First-principles data

At the DFT (r2SCAN) level, the hexagonal Y₅Si₃ (101̄2) surface in P6₃/mcm shows a surface energy of 1.18 J/m².

At the r2SCAN+rVV10 level, the orthorhombic H₄Si₂C₂OF₂ (031) surface in Imm2 shows a surface energy of 0.23 J/m².